r²SCAN+rVV10 gives the band of the antisymmetric Hf-O stretch of OH bonded to two Hf (one mode per cell) on a-HfO2 surface at a coverage of 6.7 OH/nm² (cell area 1.2 nm²) (remark: one small patch, and a learned potential made the glass; less sure, as it couples to atoms that were held) a share of the named motion in the band of 71 %.

r²SCAN ΔSCF on r²SCAN+rVV10 geometries gives a surface O atom (bonded to 3 Mg, and to Hf of the adsorbate; 0.1 Å above the adsorbate-free surface's top heavy atom) beside the adsorbed product of the step O-H* + Hf(NMe2)4 → O-Hf(NMe2)3* + HNMe2 on hydroxyl-terminated MgO(111) with 13.1 bridging OH groups per square nanometer (areal coverage of 1.09 per square nanometer) (remark: its lab check passed, but had no case like this; the product may have lower forms) a core-level O 1s binding energy (from the vacuum level of the adsorbate-free surface, calibrated to one measured line) of 531.90 eV, a core-level O 1s binding-energy shift (relative to the substrate's own line) of -0.33 eV, an initial-state part of the O 1s shift (relative to the substrate's own line) of 0.06 eV and a final-state (screening) part of the O 1s shift (relative to the substrate's own line) of -0.39 eV.

rev-vdW-DF2//r²SCAN+rVV10 gives the reaction [C6H13S]* + HfCp(NMe2)3 → NMe2* + [C6H13S]Hf(C5H5)(NMe2)2 (HfCp(NMe2)3 = (cyclopentadienyl)tris(dimethylamido)hafnium) at a full inhibitor layer of hexanethiol (bound by HexSH → C6H13S* + ½ H2; 5.7 per nm²), less one molecule per cell, on bare Ru(0001) surface (1.57 nm² supercell) (remark: not checked against measurements; from a constrained structure, not a true saddle) a transition-state energy (relative to the separated reactants) of 5.77 eV and an activation barrier (from the adsorbed state) of 6.42 eV.

HSE06-D3(BJ)//r²SCAN+rVV10 predicts that the reaction SiH3Cl → SiH3* + Cl* on bare Si(100) slab with buckled Si–Si dimers in p(2×2) periodicity (1.18 nm² supercell) (remark: r2SCAN+rVV10 missed its lab check on barriers; a lower path may exist) has an activation barrier (from the adsorbed state) of 0.17 eV and a transition-state energy (relative to the separated reactants) of -0.45 eV.

RPBE ΔSCF on r²SCAN+rVV10 geometries gives a Si atom (in C5H16NSi2; bonded to N and 3 C) of reacted SiMe3(NHSiMe3) (split into C5H16NSi2 (on W) and CH3 (on W)) on pristine W(110) (areal coverage of 0.88 per square nanometer) (remark: not checked against measurements; other products may be lower) a core-level Si 2p3/2 binding-energy shift (relative to Si bonded to N and 3 C in gaseous SiMe3(NHSiMe3), after adding the adsorbate-free surface's work function) of -0.10 eV.

ωB97M-V//ωB97X-D3(BJ) gives gaseous CH3CHNC(CH3)NHCH(CH3)2 (remark: not checked against measurements) an adiabatic electron affinity of 0.00 eV.

TASK on r²SCAN geometries predicts that InGaZnO4 (R3m) with Ge on 11.1% of the Ga sites (1.4×10²¹ cm⁻³) (crystal with Ga and Zn in separate layers, periodic array of neutral dopants, at the undoped r2SCAN lattice, no spin-orbit coupling) (remark: the same calculation in HSE06 missed its lab check) has a computed change in the band gap (undoped host with as many electrons in jellium) of -0.034 eV, a rise of the absorption edge (undoped host with as many electrons in jellium) of 1.243 eV, an optical effective mass (undoped host with as many electrons in jellium) of 0.473 m_e and a unscreened plasma energy (undoped host with as many electrons in jellium) of 1.99 eV.

r2SCAN predicts that Al_Ga–H_i in GaN (charge +1, Cs symmetry, atom: the defect's Al, with 4 N and 1 H as neighbours) has a single-atom (Einstein) wavenumber (stiffest axis, with all other atoms held) of 481 cm-1, a single-atom (Einstein) wavenumber (middle axis, with all other atoms held) of 477 cm-1 and a single-atom (Einstein) wavenumber (softest axis, with all other atoms held) of 463 cm-1.

a collision-limit estimate on PBE0-D3(BJ) gives the gas-phase reaction GeF4(SMe2) → GeF4 + Me2S (remark: not checked against measurements; at the collision or kT/h limit) a log10 of an upper bound on the high-pressure rate constant in s⁻¹ (300 °C) of 13.1.

ωB97X-D3(BJ) gives gaseous ZrCl4(OH2) (name: aquatetrachlorozirconium) a shortest Zr-Cl distance (center to ligand) of 2.323 Å, a longest Zr-Cl distance (center to ligand) of 2.359 Å, a Zr-O distance of 2.372 Å, a smallest Cl-Zr-Cl angle of 98 degrees, a largest Cl-Zr-Cl angle of 123 degrees and a smallest Cl-Zr-O angle of 78 degrees.

PBEsol on HSE06 geometries predicts that B_C–V_C in 4H-SiC (4H polytype, charge 0, spin 1/2, on the quasi-cubic site of C and the quasi-cubic site of C, about C1 symmetry, nucleus: C with 4 Si at 1.85 to 1.89 Å, 1.85 Å from the atom with the most spin) has an isotropic ¹³C hyperfine coupling a of 24.1 MHz, an axial ¹³C hyperfine coupling b (A∥ = a + 2b) of 3.43 MHz and a net spin on the atom (in its Voronoi cell) of 0.038 electrons.

rev-vdW-DF2 predicts that Ta(CH3O)2(NH)* + H* → Ta(CH3O)(NH)* + CH3OH* on the N-terminated ε-TaN(10-11) surface (remark: the saddle is only one stage's, and another may be higher; DFT didn't follow the whole path) has a Ta-O distance in the transition state (breaking bond) of 3.22 Å, a O-H distance in the transition state (forming bond) of 1.01 Å, a magnitude of the transition state's imaginary frequency (rigid slab) of 92 cm-1, a net Bader charge on the adsorbate in the transition state of 0.27 e and a zero-point correction to the forward barrier of 0.03 eV.

r2SCAN gives CoSi2 (Fm-3m) (C1 (fluorite) structure, hydrostatic pressure held at 8 GPa, pulled along [111] with the remaining stresses relaxed to that hydrostatic state, stress and strain zeroed after pressurization) (remark: the structure may change to another form before the highest stress) a stiffness of the softest long-wavelength acoustic wave (at 17.5% tensile strain) of 23.5 GPa and a stiffness of the softest long-wavelength acoustic wave (at 22.5% tensile strain) of 24.8 GPa.

r²SCAN on HSE06 geometries gives O_N–V_N in AlN (charge -1, spin 1/2, about Cs symmetry, nucleus: Al with 3 N at 1.92 to 1.93 Å and 1 Al at 2.61 Å, 2.61 Å from the atom with the most spin) (remark: the isotropic part lacks core polarization) an isotropic ²⁷Al hyperfine coupling a of -55.6 MHz and an axial ²⁷Al hyperfine coupling b (A∥ = a + 2b) of 2.44 MHz.

r²SCAN+rVV10//rev-vdW-DF2 gives cleavage of nitrogen from surface-bound CH2N, with CH2 and N both staying adsorbed, on Mo3Si(110) terminated by silicon (remark: the same calculation in rev-vdW-DF2 missed its lab check) an activation barrier from the adsorbed reactant of 1.51 eV.

r²SCAN+rVV10 predicts that the rutile polymorph of TiO2 ((001) film, +2% biaxial strain, space group I-4, ideal rutile axes with a ≤ b) (remark: not checked against measurements; its symmetry isn't settled) has a lattice constant a of 4.676 Å, a lattice constant b of 4.676 Å, a lattice constant c of 2.921 Å and a volume per formula unit of 31.92 Å³.

r2SCAN gives a Ga atom (with a share of the trapped electrons; neighbours O at 1.89, 1.90 and 1.95 Å; nearest metal Zn at 2.42 Å; 1.75 Å from the defect) at an O vacancy (charge 0; the missing O was bonded to 1 In, 1 Ga and 1 Zn; nearest metals Zn at 1.7 Å, Ga at 1.7 Å, In at 2.5 Å, Ga at 2.6 Å and In at 2.9 Å) in non-crystalline InGaZnO4 (remark: not checked against measurements; a learned potential made the glass; includes a lasting rearrangement of the glass; with the core hole its sign may differ) an initial-state Ga 1s binding-energy shift (relative to its element's mean in the defect-free film) of -0.26 eV and an initial-state Ga 1s binding-energy shift (relative to the same atom without the defect) of -0.09 eV.

r²SCAN with spin–orbit coupling predicts that Al3Ir (P63/mmc) (structure optimized with r2SCAN) has a mean Fermi velocity of 6.16 ×10⁵ m/s.

r²SCAN ΔSCF on r²SCAN+rVV10 geometries predicts that a P atom (in HP; bonded to H, and to 3 Rh of the surface) of reacted PH3 (split into HP (on Rh) and 2 × H (on Rh)) on pristine Rh(111) (areal coverage of 1.01 per square nanometer) (remark: not checked against measurements; other products may be lower) has a core-level P 2p3/2 binding-energy shift (relative to P bonded to 3 H in gaseous PH3, after adding the adsorbate-free surface's work function) of -2.62 eV, an initial-state part of the P 2p3/2 shift (relative to P bonded to 3 H in gaseous PH3, after adding the adsorbate-free surface's work function) of 1.71 eV and a final-state (screening) part of the P 2p3/2 shift (relative to P bonded to 3 H in gaseous PH3, after adding the adsorbate-free surface's work function) of -4.33 eV.

HSE06 on r²SCAN geometries predicts that a Zn atom (bonded to 5 O; 3.71 Å from the defect) at interstitial H (charge -1; as H on metal; nearest metals Zn at 1.6 Å, Ga at 2.6 Å, Zn at 2.6 Å, Zn at 3.0 Å and Ga at 3.1 Å) in amorphous Ga-Zn oxide (Ga:Zn = 1:1) (remark: such values missed their lab check; a learned potential made the glass; usually not the lowest form at this charge) has a quadrupole coupling C_Q of ⁶⁷Zn of 15.3 MHz.

PBE0-D3(BJ)//ωB97X-D3(BJ) gives the gas-phase dissociative ionization e⁻ + Ir(iPr-amd) → Ir + iPr-amd⁺ (rearranged) + 2 e⁻ (iPr-amd: N,N'-diisopropylacetamidinato) (remark: not checked against measurements; includes a large, rough spin-orbit shift) a thermochemical threshold energy at 0 K of 8.66 eV.

r²SCAN+rVV10 predicts that one H2 molecule in Si28B6P4O75 glass (a borophosphosilicate with Si, B and P in the atomic proportions 14:3:2) (saddle point at one cell's bottleneck, ring of 4 Si + 1 B + 2 P + 7 O, center 1.96 Å from the closest atom of the pristine glass, closest contact d(H–O) = 2.35 Å) (remark: the glass is a bond-switching model) has a harmonic wavenumber of the guest with the glass held still (highest mode) of 4480 cm-1, a harmonic wavenumber of the guest with the glass held still (2nd highest mode) of 670 cm-1, a harmonic wavenumber of the guest with the glass held still (3rd highest mode) of 550 cm-1, a harmonic wavenumber of the guest with the glass held still (4th highest mode) of 430 cm-1 and a harmonic wavenumber of the guest with the glass held still (5th highest mode) of 350 cm-1.

LDA gives Al0.67Sc0.33N with 6.25% cation-site Si doping compensated by 2.08% cation-site vacancies in the layered-hexagonal (h-BN-type) phase, layers held planar (σ = 0, single SQS configuration, Al28Sc16Si3N48) (remark: not checked against measurements) a lattice constant a of 3.392 Å and a lattice constant c of 4.243 Å.

HSE06 ΔSCF on r²SCAN+rVV10 geometries gives a C atom (in a molecule with no bond to the surface; bonded to 3 H and N; one of 4 alike) of intact adsorbed SiMe2(NMe2)2 on amorphous SiO2 with 4.1 OH per nm² (coverage 0.69 per nm²) (remark: not checked against measurements; one small patch, and a learned potential made the glass; the surface is metastable, as it has a lower form) a core-level C 1s binding-energy shift (relative to C bonded to 3 H and N in gaseous SiMe2(NMe2)2) of 0.36 eV.